Calculated properties

crystal	space group	system	experimental value	functional	remark	work function [eV]
TaRhP	Pnma	(001) surface, 10.7 Å film	-	r2SCAN	-	4.35
Sc2Pd2Ga	Immm	(100) facet, 6.4 Å slab	-	HSE06	-	3.85
Ni3Cu5In4	P-3m1	(10-10) facet, 7.4 Å slab	-	PBEsol	-	4.45
AlB2-type yttrium disilicide	-	(10-11) facet, 15.7 Å slab	YSi2 (phase not stated): work function = 3.2 eV (thermionic emission)	r²SCAN+SOC	-	4.07
Ti5Cu	Cmmm	(100) facet, 4.0 Å slab	-	optB88-vdW	-	3.82
MnAl2	Fddd	(010) facet, 7.9 Å slab	-	r2SCAN	doubtful	4.69
MgNb2S4	Pnnm	(001) facet, 5.0 Å slab	-	LDA	-	4.89
HfAgZn	P-62m	(10-10) surface, 20.1 Å film	-	HSE06	-	4.13
LiCo6Ge6	P6/mmm	(10-11) facet, 11.2 Å slab	-	HSE06	-	4.93
Ca6ZnAl	I4/mmm	(100) facet, 13.2 Å slab	-	HSEsol	-	3.00
Sr2Pd2Ga	C2/c	(010) facet, 11.9 Å slab	-	r2SCAN	-	2.95
NbCu2	I4/mmm	(100) facet, 4.1 Å slab	-	r2SCAN	-	4.27
BaPd2Sn2	P4/nmm	(100) facet, 4.7 Å slab	-	HISS+SOC	-	3.65
LaRhIn2	Cmcm	(001) facet, 7.9 Å slab	-	optB88-vdW	-	3.97
IrGa2	P-62m	(10-10) facet, 18.4 Å slab	-	r2SCAN	-	4.82
Pd3Au2Al	Cmmm	(010) surface, 18.6 Å film	-	OFR2	-	4.88
Sc3SiN	-	(100) slab, ~9 Å thick, indexed on the ordered crystal's axes	-	optB88-vdW	-	2.46
AuInBi	P63mc	(11-20) facet, 9.0 Å slab	-	PBEsol	doubtful	3.95
ScAu3	Pmmn	(001) facet, 10.0 Å slab	-	r2SCAN	-	4.44
GeSbTe3	R3m	2D slab, 3L	-	r2SCAN	doubtful	4.94
Mg6AuGa	I4/mmm	(100) facet, 4.9 Å slab	-	r²SCAN+D3(BJ)	-	3.88
Ta5W4Pd	P4/mmm	(101) facet, 12.7 Å slab	-	PBEsol	-	4.06
WPt5	R32	(10-10) surface, 4.2 Å film	-	LDA	-	5.20
Pd2Ag7	P-31m	(10-10) facet, 17.0 Å slab	-	PBEsol	-	4.39
Mg2YAu2	I4/mmm	(100) surface, 6.1 Å film	-	WC	-	3.17
Hf2ZrIn3	-	(010) film, about 13 Å thick ({110} on the underlying tetragonal axes), with Sn for the outermost In	-	HSEsol+SOC	-	3.76
VPt3	P63/mmc	(0001) facet, 8.9 Å slab	-	TM	-	5.33
Nb2IrPd	-	(110) slab, ≈8 Å thick, Nb → V substitution at the outermost Nb sites	-	vdW-DF2	-	4.16
Ni5As	C2/m	(110) facet, 8.1 Å slab	-	LDA	-	5.12
ThCo	-	(001) slab, ≈8 Å thick, Co → Pt substitution at the outermost Co sites	-	r²SCAN+rVV10	-	3.58
YPd2Sb	-	(11-20) film, about 11 Å thick (on the ordered crystal's own axes), with Au for the outermost Pd	-	SG4	-	4.29
vanadium monoxide	-	(11-20) slab, film thickness ~9 Å	-	PBEsol	doubtful	3.60